Calculated properties

| formula | system | method | remark | energy relative to the mean of the two neighbouring charge states (positive if this form is never stable) [eV] |
|---|---|---|---|---|
| amorphous In-Ga-Zn-O (In:Ga:Zn = 4:1:1) | O vacancy holding one H (charge 0; as H on metal; the missing O was bonded to 3 In; nearest metals Ga at 2.0 Å, In at 2.3 Å, In at 2.3 Å, In at 2.6 Å and In at 3.7 Å) | hybrid DFT (HSE06) | not checked against measurements; a learned potential made the glass; the structure isn't a minimum in HSE06; a separate and much higher structure than the next lower charge's; it may ionize in a larger cell | 2.55 |